First-principles data

| formula | space group | case | method | remark | result |
|---|---|---|---|---|---|
| elementary step Al(C2H5)3Cl* → Al(C2H5)2Cl* + C2H5* on θ-CuAl2(001) with Al termination | - | - | harmonic transition-state theory on rev-vdW-DF2 | this method missed its lab check on barriers | log10 of the forward rate constant in s⁻¹ (200 °C) 8.4; log10 of the forward rate constant in s⁻¹ (300 °C) 9.1; log10 of the forward rate constant in s⁻¹ (400 °C) 9.6; log10 of the backward rate constant in s⁻¹ (300 °C, per site at unit coverages) 4.2 |
| (0001) face of beta-Si3N4 bearing 6.0 NH2 and 6.0 NH species per square nanometre | - | C atom (in C6H18N3Zr; bonded to 3 H and N; one of 6 alike) of the adsorbed product of the step N-H* + Zr(NMe2)4 → N-Zr(NMe2)3* + HNMe2, surface concentration Γ = 0.67 nm⁻² | HSE06 ΔSCF on r²SCAN+rVV10 geometries | not checked against measurements; the product may have lower forms | core-level C 1s binding-energy shift (relative to C bonded to 3 H and N in gaseous Zr(NMe2)4) -1.83 eV |
| gas-phase EI fragmentation pathway FeI(CO) + e⁻ → [FeI]⁺ + CO + 2e⁻ | - | - | CCSD(T)//ωB97X-D3(BJ) | not checked against measurements | thermochemical threshold energy at 0 K 9.38 eV |
| C2H2/Cu(111) | - | - | detailed balance with unit sticking on rev-vdW-DF2 | this method missed its lab check on binding energies | log10 of the desorption rate constant in s⁻¹ (200 °C) 1.5; log10 of the desorption rate constant in s⁻¹ (300 °C) 4.2; log10 of the desorption rate constant in s⁻¹ (400 °C) 6.0 |
| Pca2_1 HfO2 (101) slab in vacuum (8 cation layers) | - | polar axis along c, 3 NH3 adsorbed on each surface per 36 Å² cell | r²SCAN+rVV10 | not checked against measurements; it may have no barrier to the lower form; only metastable | change from the bulk in the spacing between cation layers 1 and 2 (counted from the polarization's positive face) -16.2 %; change from the bulk in the spacing between cation layers 2 and 3 (counted from the polarization's positive face) 6.0 %; change from the bulk in the spacing between cation layers 3 and 4 (counted from the polarization's positive face) -0.5 %; change from the bulk in the spacing between cation layers 4 and 5 (counted from the polarization's positive face) 1.6 %; change from the bulk in the spacing between cation layers 5 and 6 (counted from the polarization's positive face) 1.6 %; change from the bulk in the spacing between cation layers 6 and 7 (counted from the polarization's positive face) 5.0 % |
| elementary step CH* -> C* + H* on the Ru(10-15) surface | - | - | harmonic transition-state theory on RPBE//rev-vdW-DF2 | - | log10 of the forward rate constant in s⁻¹ (200 °C) 4.6; log10 of the forward rate constant in s⁻¹ (300 °C) 6.1; log10 of the forward rate constant in s⁻¹ (400 °C) 7.2; log10 of the backward rate constant in s⁻¹ (300 °C, per site at unit coverages) 5.3 |
| gas-phase DEA channel C2H3 + e⁻ → CH2⁻ + CH | - | parent molecule: vinyl radical | r²SCAN-D4//ωB97X-D3(BJ) | not checked against measurements | thermochemical threshold energy at 0 K 6.59 eV |
| surface reaction SiHF2_ads → SiF2_ads + H_ads on single-crystal Mo(111) | - | - | rev-vdW-DF2 | - | Si-H distance in the transition state (breaking bond) 1.82 Å; magnitude of the transition state's imaginary frequency (rigid slab) 531 cm-1; net Bader charge on the adsorbate in the transition state -0.93 e; zero-point correction to the forward barrier -0.06 eV |
| interstitial H in amorphous In-Ga oxide (In:Ga = 1:1) | - | - | HSE06 | a learned potential made the glass; not checked against measurements; the RPA puts such levels lower in energy | standard deviation over sites of the transition level (+1/-1, counting only the hydride at -1) 0.16 eV |
| fluorine-doped silicate glass (SiOF) with 7 at% F (Si36F8O68 supercell) | - | one H2 molecule, most favorable site in one cell, center to nearest glass atom 2.97 Å before insertion, shortest contact after insertion 2.71 Å for H–F, no thermal motion | r²SCAN+rVV10 | the glass is a bond-switching model | Bader charge of the molecule 0.01 e; bond length in the molecule 0.746 Å; largest displacement of an atom of the glass 0.06 Å; strain energy of the glass 0.00 eV |
| gaseous MoCp2Br | - | name: bromobis(cyclopentadienyl)molybdenum | ωB97M-V//ωB97X-D3(BJ) | not checked against measurements; a ground state's spin is unsure | adiabatic ionization energy 6.32 eV |
| Rh (fcc) sigma-3 (111)[1-10] symmetric tilt grain boundary containing H | - | one segregated atom for every 0.75 nm² of boundary | RPBE | only its sign in r2SCAN was checked against measurements | Rice-Wang change in the work of separation per solute atom (negative if embrittling) (solute at its most stable site on either fracture surface) -0.77 eV |
| isolated neutral Br–In atom pair | - | lowest electronic state obtained, classical binary collision, repulsive part of the potential only, bromine on indium at rest, incident energy in the lab frame | scalar-relativistic r²SCAN | not checked against measurements | nuclear stopping cross section (at 170 eV) 397 eV Å²; nuclear stopping cross section (at 509 eV) 756 eV Å²; nuclear stopping cross section (at 1696 eV) 1420 eV Å²; nuclear stopping cross section (at 5088 eV) 2220 eV Å² |
| alpha-germanium | - | oxygen on a lattice site (OGe), lowest-energy configuration for each charge state | HSE06 | - | relaxation volume (charge 0) -14.4 Å³; slope of the formation energy with tensile biaxial strain in the (001) plane (charge 0, minimum over orientations) -3 meV/%; slope of the formation energy with tensile biaxial strain in the (001) plane (charge 0, maximum over orientations) 260 meV/%; slope of the formation energy with tensile strain under uniaxial stress along [110] (charge 0, minimum over orientations) -1 meV/%; slope of the formation energy with tensile strain under uniaxial stress along [110] (charge 0, maximum over orientations) 132 meV/% |
| NaCl-type MgO with 2 Be substituted for Mg per 16 formula units | - | one quasi-random cell, (111) film clamped to the lattice of NbN, space group P1, pseudocubic axes a ≤ b ≤ c, single domain at 0 K and fixed strain | PBEsol | the same calculation in r2SCAN+rVV10 missed its lab check; r2SCAN+rVV10 misses the rise in permittivity seen in real (Be,Mg)O films | mean static permittivity 12.7; static permittivity normal to the film 12.3; static permittivity along a 12.1; static permittivity along b 12.2; static permittivity along c 13.7 |
| InNi2La2 | Pbam | r²SCAN geometry, c < a < b setting | r2SCAN | - | product ρλ of resistivity and mean free path (constant mean free path, along a) 32.3 ×10⁻¹⁶ Ω m²; product ρλ of resistivity and mean free path (constant mean free path, along b) 24.1 ×10⁻¹⁶ Ω m²; product ρλ of resistivity and mean free path (constant mean free path, along c) 14.9 ×10⁻¹⁶ Ω m²; product ρλ of resistivity and mean free path (constant mean free path, from the conductivity's mean over directions) 21.5 ×10⁻¹⁶ Ω m² |
| peracetic acid oxidation of the Ge–Ge bond of the Ge model cluster GeH2(GeH3)–GeH3 in water | - | concerted oxidation with 3 additional explicit waters, etchant concentration 1 mol L⁻¹ | ωB97M-V/SMD//B3LYP-D4 | this method missed its lab check; B3LYP-D4 and ωB97M-V disagree, so the saddle may be misplaced; probably too high, as this functional overestimates saddles with a long O-O bond; ωB97M-V's barriers for Ge and SiGe are far above those from measured etch rates | Gibbs energy barrier at 25 °C (largest rise from the reactants or any minimum reached first) 156.9 kJ/mol; log10 of the Eyring rate per bond in s⁻¹ (25 °C, 1 mol/L of etchant) -14.7; log10 of the second-order Eyring rate constant per bond in L mol⁻¹ s⁻¹ (25 °C, dilute limit) -14.7 |
| CHC/Pt(111) | - | in-plane cell area 1.29 nm² | r²SCAN+rVV10//rev-vdW-DF2 | - | mean formation energy per adsorbate (0.8 per nm², against CH4(g) and H2(g)) 2.94 eV |
| wurtzite GaN with Zn on 6.25% of the cation sites and Mo on 2.08% of the cation sites | - | stress-free, one quasi-random Ga44Zn3MoN48 cell, lowest unconstrained path found for polarization reversal in 48 formula units | LDA | not checked against measurements | switching barrier 111.0 meV per formula unit |
| gaseous TaCl4(OiPr) | - | name: tetrachloro(isopropoxo)tantalum | binary-encounter-Bethe (BEB) theory on Hartree-Fock orbitals with an ωB97M-V threshold | not checked against measurements; Hartree-Fock's electronic state may differ from DFT's | electron-impact ionization rate coefficient (Maxwellian electrons, kT = 2 eV) 2.8e-16 m³/s; electron-impact ionization rate coefficient (Maxwellian electrons, kT = 3 eV) 3.1e-15 m³/s; electron-impact ionization rate coefficient (Maxwellian electrons, kT = 5 eV) 2.5e-14 m³/s; electron-impact ionization rate coefficient (Maxwellian electrons, kT = 10 eV) 1.5e-13 m³/s |
| the sublimation Ag2(C10H19N2)2(s) → Ag2(C10H19N2)2(g) (C10H19N2 has SMILES CC(C)(C)N=C1CCC(C)(C)[N-]1) | - | molecular crystal, space group P21/c, 2 formula units per primitive cell | rev-vdW-DF2 | this method missed its lab check on differences between like compounds; this functional's sublimation energies depend on the pseudopotentials | static sublimation energy (no vibrations) 159.6 kJ/mol; sublimation enthalpy at 298 K (estimated as the static energy minus 2RT) 154.6 kJ/mol; energy to separate the crystal into unrelaxed molecules 162.6 kJ/mol; energy change of a free molecule on relaxing from its shape in the crystal -3.1 kJ/mol |
| gaseous Mo(Me-amd)2 | - | name: bis(N,N'-dimethylacetamidinato)molybdenum | binary-encounter-Bethe (BEB) theory on Hartree-Fock orbitals with an ωB97M-V threshold | not checked against measurements; Hartree-Fock's electronic state may differ from DFT's | total electron-impact ionization cross section at 50 eV 32.2 Å²; total electron-impact ionization cross section at 70 eV 34.2 Å²; total electron-impact ionization cross section at 100 eV 33.5 Å²; total electron-impact ionization cross section at 200 eV 26.8 Å²; total electron-impact ionization cross section at 500 eV 15.8 Å²; total electron-impact ionization cross section at 1000 eV 9.62 Å² |
| glassy Y2Si2O7 | - | reaction Y-O + H2O → Y-OH + H-O of one molecule with one Y-O bond, one typical site: 2.37 Å bond, attacked Y with 7 O neighbors, leaving O with 1 Si and 2 Y neighbors, angles to the bond 87° and 129° | r²SCAN on r²SCAN+rVV10 geometries | not checked against measurements; a learned potential made the glass; other bonds change too; the search is unsure in glasses with a metal | energy of the molecule beside the bond before it reacts (relative to the free gas and the empty glass) 1.03 eV |
| a 3-atom Ir cluster on Ta(110) | - | lowest form found, unreacted with the surface | RPBE | the same calculation in r2SCAN+rVV10 missed its lab check | binding energy per atom against isolated adatoms (positive if bound) -0.19 eV; energy per atom relative to the bulk metal -0.89 eV; binding energy per atom against free atoms (positive if bound) 7.42 eV |
| the reaction cyclo[CH(SiCl)CHCHCHCH]* → (Cp)* + SiCl* on Si-terminated Mo3Si(110) | - | - | optB88-vdW//rev-vdW-DF2 | not checked against measurements | reaction energy (each species adsorbed separately) 0.07 eV |
| (CH3)3CN surface species on an Al3Ta(110) slab with aluminum termination | - | - | rev-vdW-DF2 | - | shortest bond from adsorbate N to surface Al 1.87 Å; shortest bond from adsorbate N to surface Ta 2.45 Å; longest C-C bond length within the adsorbate 1.54 Å; C-N bond length within the adsorbate 1.50 Å |
| amorphous SiO2 with 4.1 OH/nm² | - | reaction [C2F3O2]* + Ru(EtCp)2 → EtCp* + [C2F3O2]Ru(EtCp) (Ru(EtCp)2 = bis(ethylcyclopentadienyl)ruthenium) at a full inhibitor layer of CF3COOH (bound by CF3COOH + OH* → C2O2F3* + H2O; 3.4 per nm²), less one molecule per cell,, supercell area 1.45 nm², p_gas = 10 Pa | transition-state theory on ωB97M-V//r²SCAN+rVV10 | not checked against measurements; a higher saddle may lie on the way; from a constrained structure, not a true saddle; one patch of a glass that a learned potential made; the by-product is still bonded; the separated products may be too high; the slab has a lower form; with estimated vibrations | log10 of the net rate per site in s⁻¹, ignoring competing reactions (150 °C) -30.4; log10 of the net rate per site in s⁻¹, ignoring competing reactions (250 °C) -24.0; log10 of the net rate per site in s⁻¹, ignoring competing reactions (350 °C) -19.7 |
| non-crystalline Ga-Zn oxide of metal composition Ga:Zn = 5:1 | - | Ga atom (bonded to 4 O; 3.82 Å from the defect) at interstitial H (charge +1; as a hydroxyl; nearest metals Ga at 2.4 Å, Ga at 2.6 Å, Ga at 2.6 Å, Ga at 2.8 Å and Ga at 3.4 Å) | HSE06 on r²SCAN geometries | such values missed their lab check; a learned potential made the glass; includes a lasting rearrangement of the glass | quadrupole coupling C_Q of ⁷¹Ga 22.1 MHz |
| diamond (carbon) | - | nitrogen on a lattice site (NC), q = +1, no scattering by free electrons or holes | r²SCAN + T-matrix and Boltzmann transport | this method missed its lab check on dopants that give free carriers | lattice thermal conductivity at 300 K (1e17 defects/cm³) 2340 W/(m K); lattice thermal conductivity at 300 K (1e18 defects/cm³) 2330 W/(m K); lattice thermal conductivity at 300 K (1e19 defects/cm³) 2250 W/(m K); lattice thermal conductivity at 300 K (1e20 defects/cm³) 1820 W/(m K); lattice thermal conductivity at 300 K (1e21 defects/cm³) 1130 W/(m K) |
| gas-phase EI fragmentation B(GeH3)Cl2 + e⁻ → [B(GeH3)Cl]⁺ + Cl + 2e⁻ | - | - | CCSD(T)//ωB97X-D3(BJ) | not checked against measurements | thermochemical threshold energy at 0 K 11.85 eV |
| •Si≡N3 defect near the interface of Si3N4 on polar-face GaN | - | 5.1 Å into the amorphous Si3N4 from interface 2, the N face, (000-1), of GaN against Si3N4, total charge 0, reaction: Si• + HF → Si-F + H | LC-ωPBE | one path at one site in one model; the start was held apart, and is no minimum; the path dips below its start; not checked against measurements | reaction energy (final less initial state) -0.38 eV |
| tetragonal (P42/nmc) HfO2 with Lu on 6.25% of the cation sites and Nb on 6.25% of the cation sites | - | stress-free, one quasi-random Hf28Lu2Nb2O64 cell | PBEsol | the same calculation in r2SCAN+rVV10 missed its lab check; the tetragonal cell is distorted, and is tetragonal only on average; the cell is held, and may deform if free; functionals disagree widely | mean static permittivity (at fixed strain) 46.5; lowest principal static permittivity (at fixed strain) 22.0; middle principal static permittivity (at fixed strain) 55.8; highest principal static permittivity (at fixed strain) 61.7 |